Compound, Case, Theory, max. KE of any other atom (E_PKA = 6.91 eV) [eV], max. KE of any other atom (E_PKA = 11.9 eV) [eV], max. KE of any other atom (E_PKA = 17.2 eV) [eV], max. KE of any other atom (E_PKA = 20.6 eV) [eV], max. KE of any other atom (E_PKA = 24.8 eV) [eV], max. KE of any other atom (E_PKA = 29.7 eV) [eV]
WS2, "recoiling W atom, 2H polytype, bonded to 6 S, 150-atom cell at 0 K, at r2SCAN+rVV10's lattice, kicked along [-1 0.52 0.48 0.11], 36° from pointing at a bonded neighbour, on a line that passes 0.9 Å from the W atom 3.0 Å ahead", r2SCAN molecular dynamics, 1.0, 1.7, 3.3, 4.8, 6.8, 9.0